Within r2SCAN meta-GGA, a freestanding 2.88 nm (101) film of titanium trialuminide (Al3Ti) [I4/mmm] (Al3Ti-type (D022), 33 atomic planes, Al termination on both sides, truncated 0.87 Å above the next Al layer) (remark: not checked against measurements) is found to have a formation energy per atom relative to the bulk compound at 0 K (chemical potential of excess atoms taken from aluminum metal) of 0.111 eV per atom and a surface energy per nominal area at 0 K (excess atoms referenced to Al metal) of 1.65 J m-2.